Relaxed structures from a DFT study of H at the Σ7 (321)[-111] symmetric tilt grain boundary in bcc W

They can include metastable forms and reference structures, such as a clean host or a free molecule. Learned potentials proposed many of the starting structures, and made any amorphous part.

A bicrystal and its third vector (HW150), relaxed in r2SCAN:
151
Lattice="7.3185 6.8458 -0.0044 -6.4037 6.8458 0.0011 -0.0104 -0.0057 26.0049" pbc="T T T"
W 0.455 1.185 0.613
W -3.204 8.032 0.613
W -0.46 8.031 0.612
W 2.285 8.032 0.612
W 5.029 8.031 0.612
W -3.26 3.715 1.105
W -0.516 3.715 1.105
W 2.229 3.715 1.102
W -1.43 10.56 1.102
W 1.314 10.56 1.101
W -4.145 6.078 2.158
W -1.401 6.078 2.159
W 1.344 6.079 2.154
W 4.089 6.078 2.153
W 0.429 12.924 2.155
W -1.393 1.728 3.022
W 1.351 1.727 3.018
W -2.308 8.573 3.018
W 0.437 8.573 3.018
W 3.181 8.574 3.018
W -2.319 4.139 3.783
W 0.426 4.138 3.777
W 3.17 4.138 3.776
W -0.489 10.984 3.778
W 2.255 10.985 3.778
W -5.986 6.588 4.678
W -3.242 6.588 4.678
W -0.498 6.588 4.673
W 2.247 6.589 4.671
W 4.992 6.588 4.672
W -0.494 2.196 5.524
W 2.252 2.196 5.519
W -1.407 9.042 5.519
W 1.336 9.042 5.52
W 4.081 9.042 5.518
W -4.153 4.628 6.342
W -1.409 4.628 6.341
W 1.336 4.629 6.334
W 4.081 4.629 6.334
W 0.421 11.475 6.336
W -5.064 7.086 7.202
W -2.321 7.087 7.201
W 0.424 7.088 7.201
W 3.168 7.089 7.2
W 5.913 7.087 7.2
W -2.316 2.681 8.085
W 0.43 2.682 8.073
W -3.228 9.528 8.073
W -0.487 9.528 8.079
W 2.257 9.529 8.079
W 2.254 5.113 8.848
W -3.239 5.106 8.863
W -0.495 5.11 8.852
W 4.996 5.108 8.855
W 1.335 11.952 8.858
W -0.478 0.736 9.74
W -4.136 7.581 9.741
W -1.394 7.587 9.739
W 1.35 7.587 9.741
W 4.096 7.587 9.742
W -1.378 3.141 10.697
W 1.406 3.14 10.662
W -2.276 9.982 10.705
W 0.462 9.981 10.711
W 3.202 9.979 10.707
W -5.111 5.559 11.273
W -2.364 5.564 11.275
W 0.385 5.58 11.259
W 3.123 5.564 11.263
W 5.867 5.566 11.268
H 0.068 2.974 12.127
W -3.186 7.978 12.341
W -0.441 7.973 12.345
W 2.304 7.974 12.346
W 0.481 1.122 12.355
W 5.029 7.959 12.353
W -1.38 5.649 13.626
W 4.106 5.643 13.613
W -4.129 5.651 13.621
W 1.365 5.653 13.615
W 0.444 12.488 13.618
W 2.34 3.122 14.133
W -1.334 9.962 14.111
W 1.411 9.964 14.112
W 4.149 9.965 14.12
W -0.433 3.13 14.171
W 0.464 0.752 15.162
W -3.192 7.599 15.162
W -0.447 7.599 15.162
W 2.296 7.597 15.161
W 5.038 7.593 15.164
W -2.287 5.109 16.033
W 0.461 5.107 16.029
W 3.206 5.105 16.026
W -0.455 11.95 16.027
W 2.29 11.952 16.025
W -1.358 2.693 16.793
W 1.389 2.691 16.795
W -2.273 9.538 16.789
W 0.471 9.54 16.787
W 3.215 9.54 16.787
W -4.098 7.09 17.684
W -1.352 7.09 17.683
W 1.393 7.09 17.683
W 4.137 7.09 17.683
W 6.881 7.088 17.684
W -3.185 4.635 18.535
W -0.441 4.636 18.531
W 2.304 4.636 18.529
W -1.355 11.481 18.53
W 1.389 11.481 18.529
W 0.474 2.204 19.347
W -3.183 9.049 19.347
W -0.439 9.049 19.346
W 2.304 9.049 19.346
W 5.048 9.049 19.349
W -5.018 6.59 20.215
W -2.274 6.591 20.214
W 0.471 6.591 20.21
W 3.216 6.59 20.21
W 5.96 6.59 20.209
W -1.362 4.15 21.093
W 1.383 4.15 21.089
W 4.127 4.149 21.087
W 0.468 10.995 21.088
W 3.212 10.996 21.088
W -0.439 1.724 21.871
W -4.098 8.57 21.867
W -1.353 8.57 21.866
W 1.391 8.57 21.866
W 4.135 8.57 21.866
W -0.459 6.091 22.747
W 2.286 6.091 22.746
W 5.031 6.09 22.747
W 1.371 12.936 22.747
W -3.203 6.091 22.752
W -2.313 3.696 23.719
W 0.431 3.696 23.716
W 3.176 3.696 23.716
W -0.484 10.542 23.716
W 2.261 10.542 23.716
W -4.974 8.114 24.276
W -2.229 8.113 24.274
W 0.516 8.113 24.275
W 3.26 8.113 24.275
W 6.004 8.114 24.274
W 1.33 5.703 25.346
W 4.075 5.702 25.345
W 0.416 12.548 25.346
W -4.158 5.702 25.35
W -1.414 5.702 25.35

A bicrystal and its third vector (HW60), relaxed in r2SCAN:
61
Lattice="5.4888 0 -0.006 1.8296 6.8458 -0.004 -0.0286 -0.0075 26.028" pbc="T T T"
W 0.454 1.193 0.612
W 3.199 1.191 0.613
W 2.229 3.719 1.099
W 4.973 3.72 1.1
W 6.835 6.081 2.148
W 4.091 6.081 2.153
W 1.355 1.729 3.019
W 4.099 1.729 3.018
W 3.172 4.14 3.777
W 5.917 4.14 3.77
W 2.251 6.589 4.672
W 4.995 6.588 4.667
W 2.255 2.196 5.518
W 4.999 2.196 5.518
W 1.34 4.627 6.335
W 4.085 4.628 6.335
W 1.343 0.24 7.201
W 4.087 0.24 7.2
W 3.181 2.679 8.076
W 5.923 2.68 8.067
W 4.999 5.108 8.847
W 2.258 5.109 8.852
W 2.266 0.733 9.744
W 5.009 0.73 9.74
W 1.402 3.135 10.664
W 4.116 3.137 10.689
W 3.125 5.555 11.272
W 5.874 5.577 11.263
H 5.553 2.976 12.124
W 0.476 1.123 12.367
W 3.188 1.117 12.362
W 4.078 5.646 13.637
W 6.825 5.647 13.628
W 2.299 3.117 14.164
W 5.019 3.127 14.182
W 0.426 0.749 15.18
W 3.172 0.746 15.184
W 5.912 5.106 16.045
W 3.167 5.109 16.052
W 1.351 2.691 16.816
W 4.095 2.693 16.812
W 2.267 0.244 17.706
W 5.011 0.244 17.707
W 5.011 4.636 18.548
W 2.266 4.636 18.554
W 3.18 2.205 19.372
W 5.924 2.205 19.364
W 3.176 6.593 20.234
W 5.92 6.593 20.227
W 1.342 4.152 21.112
W 4.087 4.152 21.112
W 2.265 1.728 21.888
W 5.01 1.728 21.889
W 2.245 6.095 22.77
W 4.99 6.095 22.765
W 3.134 3.701 23.739
W 5.879 3.701 23.733
W 1.391 1.273 24.297
W 4.135 1.273 24.297
W 4.034 5.707 25.369
W 6.779 5.707 25.363
